First-principles data

Q: What does vdW-DF3-opt2 give for ZrS5 (Cmcm, orthorhombic)?
A: The volume is 22.0 Å³/atom.

In the lab, MnO2 (pyrolusite, P42/mnm) shows a formation enthalpy of -520.9 kJ/mol (298 K).
Q: What does r2SCAN+U give for MnO2 (P-31m, trigonal)?
A: The formation energy is -1.76 eV/atom.

Task: estimate the DFT-r2SCAN result for the (310) surface of Sc5P4Se (I4/m).
Answer: surface energy 0.77 J/m2

Q: What does DFT-r2SCAN give for ZnBe3Te4 (P-43m, cubic)?
A: The lattice thermal conductivity along a at 300 K by the Boltzmann equation in r2SCAN is 24.44 W/(m K), the lattice thermal conductivity along b at 300 K by the Boltzmann equation in r2SCAN is 24.44 W/(m K), the lattice thermal conductivity along c at 300 K by the Boltzmann equation in r2SCAN is 24.44 W/(m K), the free path beyond which half of the heat is carried at 300 K by the Boltzmann equation in r2SCAN is 141.6 nm, the mean lattice thermal conductivity with one isotope of each element at 300 K by the Boltzmann equation in r2SCAN is 27.62 W/(m K) and the share of the heat-carrying phonons' scattering that is by four-phonon collisions at 300 K by the Boltzmann equation in r2SCAN is 7.5 %.

Q: What does DFT-r2SCAN give for chalcopyrite CuAlSe2 (I-42d)?
A: The lattice thermal conductivity in its best direction at 300 K by the Boltzmann equation in r2SCAN is 6.04 W/(m K).

Q: What does DFT-r2SCAN give for Hf5In (Cmmm, orthorhombic)?
A: The volume is 22.0 Å³/atom.

Q: What does DFT-r2SCAN give for Ag2SiTe2Se (Cmc21)?
A: The density is 5.63 g/cm³, the energy above competing phases is 62 meV/atom and the cohesive energy is 3.06 eV/atom.

Q: What does r2SCAN+U give for FeV2O6 (C2/c)?
A: The volume is 13.6 Å³/atom.

Q: What does DFT-r2SCAN give for Sc3ZrO (P4/mmm, tetragonal)?
A: The formation energy is -1.18 eV/atom.

Task: estimate the Boltzmann equation in r2SCAN, with Ag's mass set to 27 result for AgPtO2 (P2/m, monoclinic) (temperature: 300, mass of: Ag, mass: 27.0).
Answer: share of the lattice thermal conductivity that is tunnelling between modes at 300 K by the Boltzmann equation in r2SCAN, with one element's mass changed 2.14 %, share of the heat-carrying phonons' scattering that is by four-phonon collisions at 300 K by the Boltzmann equation in r2SCAN, with one element's mass changed 25.5 %, free path beyond which half of the heat is carried at 300 K by the Boltzmann equation in r2SCAN, with one element's mass changed 19.7 nm, lattice thermal conductivity along a at 300 K by the Boltzmann equation in r2SCAN, with one element's mass changed 4.70 W/(m K), lattice thermal conductivity along b at 300 K by the Boltzmann equation in r2SCAN, with one element's mass changed 14.42 W/(m K) and lattice thermal conductivity along c at 300 K by the Boltzmann equation in r2SCAN, with one element's mass changed 10.14 W/(m K)

Task: estimate the r2SCAN+rVV10 result for AuCrTe4 (P2/m).
Answer: calculated band gap 0.00 eV

Q: What does r2SCAN+U give for the (11-2) Ca2TaMoO6 surface (P21/c, monoclinic)?
A: The surface energy is 1.53 J/m2.

Task: estimate the Boltzmann equation in the hybrid HSE06, with Sr's mass set to 40.1 result for Sr2GeO4 (P-3m1) (temperature: 300, mass of: Sr, mass: 40.1).
Answer: share of the lattice thermal conductivity that is tunnelling between modes at 300 K by the Boltzmann equation in HSE06, with one element's mass changed 17.17 %, share of the heat-carrying phonons' scattering that is by four-phonon collisions at 300 K by the Boltzmann equation in HSE06, with one element's mass changed 16.9 %, free path beyond which half of the heat is carried at 300 K by the Boltzmann equation in HSE06, with one element's mass changed 5.1 nm, lattice thermal conductivity along a at 300 K by the Boltzmann equation in HSE06, with one element's mass changed 1.57 W/(m K), lattice thermal conductivity along b at 300 K by the Boltzmann equation in HSE06, with one element's mass changed 1.57 W/(m K) and lattice thermal conductivity along c at 300 K by the Boltzmann equation in HSE06, with one element's mass changed 3.54 W/(m K)

Q: What does DFT-r2SCAN give for ZrIrAl5 (P4/mmm, tetragonal)?
A: The magnetic moment is 0.00 μB/atom.

Q: What does DFT-HSE06 give for Ca3(BO3)2 (R-3c) (temperature: 300)?
A: The lattice thermal conductivity in its best direction at 300 K by the Boltzmann equation in HSE06 is 1.74 W/(m K), the mean lattice thermal conductivity with one isotope of each element at 300 K by the Boltzmann equation in HSE06 is 1.81 W/(m K), the share of the heat-carrying phonons' scattering that is by four-phonon collisions at 300 K by the Boltzmann equation in HSE06 is 25.0 %, the free path beyond which half of the heat is carried at 300 K by the Boltzmann equation in HSE06 is 1.1 nm, the lattice thermal conductivity along a at 300 K by the Boltzmann equation in HSE06 is 1.74 W/(m K) and the lattice thermal conductivity along b at 300 K by the Boltzmann equation in HSE06 is 1.74 W/(m K).

Q: What does DFT-r2SCAN give for Sc3CO2 (Immm, orthorhombic)?
A: The formation energy is -2.56 eV/atom.